DFT results

compound	symmetry	method	elastic constant C11 [GPa]	elastic constant C12 [GPa]	elastic constant C44 [GPa]
cubic In	Im-3m, cubic	SevenNet-l3i5 (machine-learned potential)	28.73	35.01	-0.59